DFT results

We ran r²SCAN ΔSCF on HSE06 geometries on an added N atom (bonded to 4 Al at 1.84 to 1.86 Å; 2.1 Å into the amorphous Al2O3 from the interface) at an O vacancy with 2 N in place of 2 O beside it (charge 0; 0.7 Å into the amorphous Al2O3 from the interface) in a stack of a-Al2O3/a-InGaZn4O7 stack (remark: atoms' shifts narrowly missed their lab check; one small model of the interface; includes a wider rearrangement of the stack; atoms move off their sites) and found that its core-level N 1s binding energy (on a scale that puts the mean O 1s line of the amorphous Al2O3 at 531 eV, calibrated to one measured line of each element) is 396.43 eV. We ran DFT-r2SCAN on one impact of a neutral 25 eV Ar atom on uncovered Cu(100) substrate (incident along the normal, aimed at a point 0.1 Å from the highest Cu atom, on a line that passes 0.10 Å from Cu at the top and 1.69 Å from Cu 1.8 Å below the top, slab at 0 K, at the moment of the greatest force on the projectile) (remark: not checked against measurements; one trajectory, not a mean) and found that its potential energy change ΔE_pot from the resting slab and far-off projectile is 16.02 eV. We ran PBE0-D3(BJ)/SMD//B3LYP-D4 on NH3-assisted hydrolysis of the Si-H bond in SiH(GeH3)2-H, a SiGe cluster model, in water (3 further explicit waters, etchant at 1 mol/L, associative path) (remark: this method missed its lab check; in ωB97M-V/SMD it lies below a neighboring minimum, so is no barrier from that side) and found that its Gibbs free energy change at 25 °C from the isolated reactants to the third transition state (transfer of hydrogen) is 85.4 kJ/mol. We ran HSE06 on r²SCAN geometries on an In atom (bonded to 6 O; 3.91 Å from the defect) at an O vacancy (charge 0; the missing O was bonded to 2 In and 2 Ga; nearest metals Ga at 1.7 Å, In at 1.9 Å, Ga at 2.6 Å, In at 2.7 Å and Ga at 3.6 Å) in amorphous phase of In-Ga-Zn-O with 2:3:1 cation stoichiometry (remark: such values missed their lab check, which had only other elements; a learned potential made the glass) and found that its ¹¹⁵In C_Q is 151 MHz. When an O atom (bonded to 4 In; to 3 In without the defect; 3.73 Å from the defect) at interstitial H (charge -1; as H on metal; nearest metals In at 1.8 Å, In at 1.9 Å, Zn at 2.6 Å, In at 3.2 Å and Zn at 3.5 Å) in amorphous oxide of In and Zn in the atomic ratio 2:1 is calculated with HSE06 on r²SCAN geometries (remark: such values missed their lab check; a learned potential made the glass; usually not the lowest form at this charge), the ¹⁷O quadrupolar coupling constant C_Q is 2.95 MHz. We ran RPBE on r²SCAN+rVV10 geometries on a shorted MIM capacitor with a wurtzite Al0.67Sc0.33N(0001) dielectric and Pt(111) electrodes (8 cation planes thick, ordered alloy with zigzag chains of the rarer cation, fcc Pt strained to fit the film, single domain, with In in place of all the outermost cations at its top interface, polarized toward the top interface) (remark: not checked against measurements; a band edge is near the Fermi level in r2SCAN+rVV10, so carriers may spill into the film) and found that its top-interface CBO shift from the stoichiometric-interface value is 1.03 eV. We ran DFT-r2SCAN on the W impurity in a Σ3 [1-10](112) symmetric tilt boundary of FCC Rh (substituting for Rh, 2.83 solute atoms per nm²) (remark: the solute's site lies off the boundary plane) and found that its minimum W-Rh distance is 2.61 angstrom, its Bader charge on the tungsten solute is 1.16 e and its additional expansion perpendicular to the boundary plane vs. the clean boundary is 0.02 angstrom. We ran RPBE on In at the Mo(110)/bcc Ta(110) coincidence interface (one solute atom per 0.63 nm², matched at 9:8 surface cells, rotated by 19.5°, Ta strained by 1.1% and 1.1%) (remark: the same calculation in r2SCAN missed its lab check; an idealized interface, with no sites tried inside the Ta; an atom of the conductor has entered the other material) and found that its solute-induced change in the work of separation per solute atom in the Rice-Wang model, solute on the Mo side after fracture (negative = embrittling) is -2.78 eV. When an ordered monolayer of the carboxylic acid C13H26O2 (R-COOH → RCOO* + H*, R = dodecyl, H* on a surface anion) on pristine (110) surface of rutile SnO2 (2.33 molecules per nm², 1 per cell) is calculated with r²SCAN+rVV10 on rev-vdW-DF2 geometries (remark: this kind of calculation missed its lab check; sensitive to the slab's thickness; such changes were mostly too negative), the surface-dipole contribution to the work function change on coating (vacuum-level step, no band bending) is -2.03 eV. When the reaction Co(CO)3(NO) → Co(CO)2(NO)* + CO (neutral ligand's displacement) on hydroxylated α-Al2O3(0001), with 15.3 bridging OH per nm² (1.37 nm² cell) is calculated with r²SCAN+rVV10, the bond distance of the new Co-O bond in the product state is 2.09 angstrom. When the reaction O-SiH(NMe2)2* + H2O → O-Si(NMe2)2(OH)* + H2 (co-reactant's ligand exchange; following O-H* + SiH(NMe2)3 → O-SiH(NMe2)2* + HNMe2; the grafted Si is bonded to one O of the surface) on α-cristobalite SiO2(101) with a single-silanol density of 4.9 nm⁻² (1.63 nm² cell) is calculated with HSE06-D3(BJ)//r²SCAN+rVV10 with a ωB97M-V cluster correction (remark: not checked against measurements; includes a rearrangement after desorption), the desorption energy of the gas-phase product is -0.38 eV. We ran RPBE//rev-vdW-DF2 on the reaction AlH2(N(CH3)2)* → AlH2* + N(CH3)2* on Al/Cu-terminated η2-CuAl(001) (axes b < c < a) and found that its energy barrier for the surface reaction from the adsorbed initial state is 0.99 eV and its apparent activation barrier, referenced to the gas-phase reactant is -0.62 eV. We ran finite-field PBEsol on those unreacted S-H bonds that were held in place (5 per cell) around the step S-H* + MoO2Cl2 → S-MoO2Cl* + HCl on zinc-blende ZnS(110) with 1 ML of H2S (one per surface Zn), one-third dissociated into SH and H (1.2 nm² cell) (remark: not checked against measurements; the product may have lower forms; each bond is taken as a local mode) and found that its post-reaction IR intensity summed over their stretching modes, with the field perpendicular to the surface is 34 km/mol. When a C atom (bonded to O, and to Ti of the surface) of intact adsorbed CO on bare TiO2 anatase (101) surface (coverage 0.86 per nm²) is calculated with r²SCAN on r²SCAN+rVV10 geometries, the Bader atomic charge q(C) in the electronic ground state is 1.14 e. We ran r²SCAN+rVV10 on calcium- and titanium-codoped wurtzite AlN, with 16.7% and 16.7% of cation sites occupied, respectively ((0001) film at 0% biaxial strain, one quasi-random Al32Ca8Ti8N48 cell, uniform polarization reversal through the layered hexagonal structure) and found that its mean anion travel with respect to the cation sublattice is 1.138 angstrom and its average effective charge carried by an anion during switching is -3.04 e. When the reaction O-Zr(NEtMe)3* + OH → O-Zr(NEtMe)2(OH)* + NEtMe (ligand's substitution by a radical; following O-H* + Zr(NEtMe)4 → O-Zr(NEtMe)3* + HNEtMe; the grafted Zr is bonded to two O of the surface) on hydroxylated monoclinic-phase ZrO2 (-111), bridging OH site density 4.5 per nm² (1.33 nm² cell) is calculated with rev-vdW-DF2//r²SCAN+rVV10 (remark: not checked against measurements), the energy of reaction between isolated reactants and isolated products is -2.03 eV.